Simulation summary

orthorhombic gadolinium silver titanium oxide (GdAgTi2O6) (space group Pmc2_1, no. 26) by r²SCAN → incompressibility 168 GPa
orthorhombic potassium sodium lithium silicide (K5Na2LiSi8) (space group P2_12_12_1, no. 19) by r²SCAN → incompressibility 20 GPa